First-principles data

With r2SCAN + SOC, we obtain for BaHI (P4/nmm) a r2SCAN gap with the coupling of 3.01 eV. With r2SCAN+rVV10, we obtain for monoclinic C8H12ClNO2 (#9) a distance to the next valence band of 0.00 eV.